According to r²SCAN+rVV10, triisobutylaluminium adsorbed on a full inhibitor layer of (dimethylamino)trimethylsilane (bound by SiMe3(NMe2) → SiC5H14N* + ½ H2; 2.0 per nm²), less one molecule per cell, on clean W(110) (1.48 nm² cell) has a shortest distance from the molecule's Al to the surface's W of 2.75 Å and a height of the precursor's Al above the undisturbed layer's top heavy atom of -2.5 Å.